Simulation summary

r²SCAN+rVV10 predicts that CuAuF$_{5}$ (#15) has a max. phonon frequency of 634 cm⁻¹, a highest LO phonon frequency at Γ of 634 cm⁻¹, a first moment of the normalized phonon density of states of 281 cm⁻¹, a Debye temp. (from avg. phonon frequency) of 539 K, a width of the largest phonon bandgap of 0 cm⁻¹ and an energy of zero-point lattice vibrations of 52.3 meV per atom.
r²SCAN predicts that YS$_{2}$ (#12) has a max. phonon frequency of 517 cm⁻¹, a first moment of the normalized phonon density of states of 212 cm⁻¹, a Debye temp. (from avg. phonon frequency) of 407 K, a width of the largest phonon bandgap of 173 cm⁻¹, an energy of zero-point lattice vibrations of 39.4 meV per atom and a specific heat capacity at constant volume c$_{V}$ (T = 298 K) of 0.443 J/(g K).
r²SCAN+U gives AgCrF$_{6}$ (#2) a max. phonon frequency of 723 cm⁻¹, a highest LO phonon frequency at Γ of 723 cm⁻¹, a first moment of the normalized phonon density of states of 294 cm⁻¹, a Debye temp. (from avg. phonon frequency) of 563 K, a width of the largest phonon bandgap of 24 cm⁻¹ and an energy of zero-point lattice vibrations of 54.6 meV per atom.
r²SCAN+U gives TiVO$_{4}$ (#31) a max. phonon frequency of 885 cm⁻¹, a highest LO phonon frequency at Γ of 873 cm⁻¹, a first moment of the normalized phonon density of states of 400 cm⁻¹, a Debye temp. (from avg. phonon frequency) of 767 K, a width of the largest phonon bandgap of 0 cm⁻¹ and an energy of zero-point lattice vibrations of 74.4 meV per atom.
r²SCAN+rVV10 gives CuGaTeSe (#9) a max. phonon frequency of 251 cm⁻¹, a highest LO phonon frequency at Γ of 251 cm⁻¹, a first moment of the normalized phonon density of states of 145 cm⁻¹, a Debye temp. (from avg. phonon frequency) of 278 K, a width of the largest phonon bandgap of 9 cm⁻¹ and an energy of zero-point lattice vibrations of 27.0 meV per atom.
r²SCAN+U gives Mg$_{6}$NiO$_{8}$ (#225) a max. phonon frequency of 689 cm⁻¹, a highest LO phonon frequency at Γ of 689 cm⁻¹, a first moment of the normalized phonon density of states of 418 cm⁻¹, a Debye temp. (from avg. phonon frequency) of 801 K, a width of the largest phonon bandgap of 0 cm⁻¹ and an energy of zero-point lattice vibrations of 77.7 meV per atom.
r²SCAN+rVV10 gives GaI$_{3}$ (#14) a max. phonon frequency of 275 cm⁻¹, a highest LO phonon frequency at Γ of 275 cm⁻¹, a first moment of the normalized phonon density of states of 98 cm⁻¹, a Debye temp. (from avg. phonon frequency) of 189 K, a width of the largest phonon bandgap of 47 cm⁻¹ and an energy of zero-point lattice vibrations of 18.3 meV per atom.
r²SCAN+rVV10 gives Rb$_{2}$TlBi (#11) a max. phonon frequency of 104 cm⁻¹, a highest LO phonon frequency at Γ of 103 cm⁻¹, a first moment of the normalized phonon density of states of 60 cm⁻¹, a Debye temp. (from avg. phonon frequency) of 114 K, a width of the largest phonon bandgap of 0 cm⁻¹ and an energy of zero-point lattice vibrations of 11.1 meV per atom.
r²SCAN predicts that Er$_{2}$O$_{2}$S (#164) has a max. phonon frequency of 568 cm⁻¹, a highest LO phonon frequency at Γ of 567 cm⁻¹, a first moment of the normalized phonon density of states of 280 cm⁻¹, a Debye temp. (from avg. phonon frequency) of 536 K, a width of the largest phonon bandgap of 0 cm⁻¹ and an energy of zero-point lattice vibrations of 52.0 meV per atom.
r²SCAN+U+rVV10 predicts that VNICl$_{3}$ (#2) has a max. phonon frequency of 1063 cm⁻¹, a highest LO phonon frequency at Γ of 1063 cm⁻¹, a first moment of the normalized phonon density of states of 250 cm⁻¹, a Debye temp. (from avg. phonon frequency) of 480 K, a width of the largest phonon bandgap of 601 cm⁻¹ and an energy of zero-point lattice vibrations of 46.5 meV per atom.
r²SCAN predicts that ZrSe (Pnma) has a max. phonon frequency of 238 cm⁻¹, a first moment of the normalized phonon density of states of 167 cm⁻¹, a Debye temp. (from avg. phonon frequency) of 320 K, a width of the largest phonon bandgap of 0 cm⁻¹, an energy of zero-point lattice vibrations of 31.1 meV per atom and a specific heat capacity at constant volume c$_{V}$ (T = 298 K) of 0.277 J/(g K).
r²SCAN+rVV10 gives K2CuNbSe4 (Fddd) a max. phonon frequency of 342 cm⁻¹, a highest LO phonon frequency at Γ of 342 cm⁻¹, a first moment of the normalized phonon density of states of 136 cm⁻¹, a Debye temp. (from avg. phonon frequency) of 261 K, a width of the largest phonon bandgap of 70 cm⁻¹ and an energy of zero-point lattice vibrations of 25.3 meV per atom.